Simulation summary

Within PBEsol+D3(BJ), low cristobalite (SiO2) is found to have an energy relative to the Ama2 structure of -5.32 meV/atom. WMo (Cmmm) was studied in WC (remark: doubtful: it includes the strain energy of another functional's geometry), where its energy relative to the Ama2 structure equals -95.71 meV/atom.